Computed values

tetragonal SrTiO3 in I4/mcm, F-Mg pair (F_O–Mg_Ti), charge -1, on the O site with 2 Ti at 1.96 Å and 4 Sr at 2.76 Å, atom: Mg with 5 O at 1.99 to 2.02 Å and 1 F at 2.00 Å, part of the defect by HSE06 ΔSCF on r2SCAN geometries (remark: such values missed their lab check, which had only other elements; the frozen core may make Mg's shifts 10 to 20% too large) => Mg 2p core-level shift with respect to Mg_Ti in the -2 charge state 0.26 eV
wurtzite GaN, Mg-F pair (Mg_Ga–F_i), charge 0, atom: Mg with 1 F at 1.86 Å, 4 N at 1.98 to 2.38 Å and 2 Ga at 2.71 Å, part of the defect by PBEsol ΔSCF on r2SCAN geometries (remark: such values missed their lab check, which had only other elements; the frozen core may make Mg's shifts 10 to 20% too large) => Mg 2p core-level shift with respect to Mg_Ga in the -1 charge state 0.81 eV
h-BN in P63/mmc, B on N's site next to Mg on B's site, at the measured lattice, charge -1, atom: Mg with 3 N at 1.93 to 2.24 Å and 1 B at 2.31 Å, part of the defect by r2SCAN ΔSCF (remark: such values missed their lab check, which had only other elements; the frozen core may make Mg's shifts 10 to 20% too large; less sure, as charge may have moved towards the hole) => Mg 2p core-level shift with respect to Mg_B in the -1 charge state 1.50 eV, final-state relaxation contribution to the Mg 2p BE shift (reference: Mg on the B sublattice at charge -1) -0.21 eV